{"formula": "Ga2O3 (amorphous)", "case": "O atom (bonded to 3 Ga; 2.75 Å from the defect) at an O vacancy holding two H (charge +2; as one H on metal and a hydroxyl; the missing O was bonded to 3 Ga; nearest metals Ga at 1.7 Å, Ga at 2.1 Å, Ga at 2.9 Å, Ga at 3.3 Å and Ga at 3.4 Å)", "xc": "LAK on r2SCAN geometries", "remark": "such values missed their lab check; a learned potential made the glass", "¹⁷O C_Q [MHz]": 5.91}
{"formula": "amorphous In-Ga oxide (In:Ga = 1:2)", "case": "O atom (bonded to 2 In and 1 Ga; 2.52 Å from the defect) at an O vacancy with two H 3.5 and 4.1 Å away (charge 0; as two H on metals; the missing O was bonded to 1 In and 2 Ga; the metals nearest to the vacant site are Ga at 2.0 Å, In at 2.0 Å, Ga at 2.3 Å, In at 3.0 Å and In at 3.5 Å)", "xc": "LAK on r2SCAN geometries", "remark": "such values missed their lab check; a learned potential made the glass", "¹⁷O C_Q [MHz]": 4.67}
{"formula": "amorphous In-Zn oxide (In:Zn = 5:1)", "case": "O atom (bonded to 3 In and 1 Zn at 2.13 to 2.27 Å), defect-free, quenched sample 5", "xc": "LAK on r2SCAN geometries", "remark": "such values missed their lab check; a learned potential made the glass", "¹⁷O C_Q [MHz]": -2.72}
{"formula": "amorphous In2O3", "case": "O atom (bonded to 3 In; 3.49 Å from the defect) at two interstitial H from a split H2 (charge 0; as one H on metal and a hydroxyl; the metals nearest to either H are In at 1.9 Å, In at 2.1 Å, In at 2.6 Å, In at 2.6 Å and In at 3.1 Å)", "xc": "r2SCAN", "remark": "such values missed their lab check; a learned potential made the glass; includes a lasting rearrangement of the glass", "¹⁷O C_Q [MHz]": 1.76, "asymmetry ηQ of the quadrupole coupling tensor": 0.78}
{"formula": "amorphous Ga-Zn mixed oxide with a molar Ga-to-Zn ratio of 1:2", "case": "O atom (bonded to 4 Zn at 1.90 to 2.07 Å), defect-free, quenched sample 6", "xc": "r2SCAN with semicore states", "remark": "such values missed their lab check; a learned potential made the glass", "¹⁷O C_Q [MHz]": 1.52}
{"formula": "amorphous Ga-Zn oxide (Ga:Zn = 5:1)", "case": "O atom (bonded to 3 Ga; 3.27 Å from the defect) at an O vacancy holding one H (charge -1; as H on metal; the missing O was bonded to 2 Ga and 1 Zn; nearest metals Ga at 1.4 Å, Ga at 1.8 Å, Zn at 2.8 Å, Ga at 3.2 Å and Ga at 3.3 Å)", "xc": "LAK on r2SCAN geometries", "remark": "such values missed their lab check; a learned potential made the glass; metals trap two of the electrons", "¹⁷O C_Q [MHz]": 4.27}
{"formula": "a-In–Ga–Zn–O with cation ratio In:Ga:Zn = 3:1:1", "case": "O atom (bonded to 2 In and 1 Zn; 1.97 Å from the defect) at interstitial H (charge +1; as a hydroxyl; nearest metals Ga at 2.4 Å, In at 2.6 Å, In at 2.7 Å, Zn at 2.8 Å and In at 3.0 Å)", "xc": "LAK on r2SCAN geometries", "remark": "such values missed their lab check; a learned potential made the glass; the sign means little, as η is near 1", "¹⁷O C_Q [MHz]": -3.77}
{"formula": "a-In–Ga–Zn–O with cation ratio In:Ga:Zn = 1:1:4", "case": "O atom (bonded to 1 Ga and 2 Zn at 1.83 to 1.98 Å), defect-free, quenched sample 6", "xc": "LAK on r2SCAN geometries", "remark": "such values missed their lab check; a learned potential made the glass", "¹⁷O C_Q [MHz]": 4.40}
{"formula": "amorphous Ga-Zn mixed oxide with a molar Ga-to-Zn ratio of 2:1", "case": "O atom (bonded to 2 Ga and 1 Zn; 3.97 Å from the defect) at an O vacancy with one H 2.5 Å away (charge -1; as H on metal; the missing O was bonded to 2 Ga and 2 Zn; the metals nearest to the vacant site are Zn at 1.6 Å, Ga at 2.1 Å, Ga at 2.2 Å, Zn at 2.4 Å and Ga at 3.6 Å)", "xc": "LAK on r2SCAN geometries", "remark": "such values missed their lab check; a learned potential made the glass; metals trap two of the electrons", "¹⁷O C_Q [MHz]": -4.24}
{"formula": "amorphous In-Zn mixed oxide with a molar In-to-Zn ratio of 1:5", "case": "O atom (bonded to 2 In and 2 Zn at 1.95 to 2.44 Å), defect-free, quenched sample 6", "xc": "LAK on r2SCAN geometries", "remark": "such values missed their lab check; a learned potential made the glass", "¹⁷O C_Q [MHz]": -2.08}
{"formula": "a-In–Ga–Zn–O with cation ratio In:Ga:Zn = 1:1:2", "case": "O atom (bonded to 4 Zn; 2.88 Å from the defect) at interstitial H (charge -1; as a hydroxyl; nearest metals Zn at 2.4 Å, Zn at 2.5 Å, Zn at 2.6 Å, Zn at 2.7 Å and In at 2.8 Å)", "xc": "r2SCAN", "remark": "such values missed their lab check; a learned potential made the glass; it may ionize in a larger cell; metals trap two of the electrons, and in HSE06 such forms are almost never as stable as charge +1", "¹⁷O C_Q [MHz]": 1.28, "asymmetry ηQ of the quadrupole coupling tensor": 0.43}
{"formula": "amorphous Ga-Zn mixed oxide with a molar Ga-to-Zn ratio of 1:1", "case": "O atom (bonded to 3 Zn at 1.90 to 1.92 Å), defect-free, quenched sample 3", "xc": "r2SCAN with semicore states", "remark": "such values missed their lab check; a learned potential made the glass", "¹⁷O C_Q [MHz]": 5.30}